Simulation summary

* Y₃ScC₂Se₂ (P3m1, trigonal): TPSS DOS within ~0.2 eV of EF 0.058 states/eV per atom